Task: estimate the r2SCAN+rVV10 result for Sc6Se5S [P-62m, No. 189] (remark: doubtful: it includes the strain energy of another functional's geometry).
Answer: energy of mixing from ScS and ScSe in the P63/mmc structure 5.136 meV/atom